| crystal | case | theory | remark | energy barrier with respect to the adsorbed state [eV] |
|---|---|---|---|---|
| amorphous SiO2 with 4.1 OH per nm² | reaction O-H* + Ru(PhEt)(Et-chd) → O-Ru(PhEt)(Et-chd·H)* (Ru(PhEt)(Et-chd) = (1-ethyl-1,4-cyclohexadiene)(ethylbenzene)ruthenium) at a full inhibitor layer of (dimethylamino)trimethylsilane (bound by SiMe3(NMe2) + H* → SiC3H9* + C2H7N; 2.8 per nm²), 1.45 nm² cell | r²SCAN+rVV10 | not checked against measurements; a higher saddle may lie on the way; a spectator ligand has slipped on or left its metal; an unconfirmed saddle; crowded by its periodic images; one patch of a glass that a learned potential made; the slab has a lower form | 3.60 |